compound, symmetry, method, result
ordered GeSe₁.₅S₀.₅, "Cm, no. 8", r2SCAN+rVV10 and r2SCAN, Froehlich coupling parameter of the electron polaron 0.543; electron polaron binding energy Ep 19 meV; electron-polaron mass m_pol 0.56 m_e; αh 0.961; hole polaron binding energy 34 meV; hole polaron effective mass 1.9 m_e
C54 TiSi₂, -, r²SCAN, elastic compliance constant s11 at T = 0 K 3.17 1/TPa; elastic compliance constant s22 at T = 0 K 3.13 1/TPa; elastic compliance constant s33 at T = 0 K 2.51 1/TPa; elastic compliance constant s12 at T = 0 K -0.15 1/TPa; elastic compliance constant s13 at T = 0 K -0.61 1/TPa; elastic compliance constant s23 at T = 0 K -0.14 1/TPa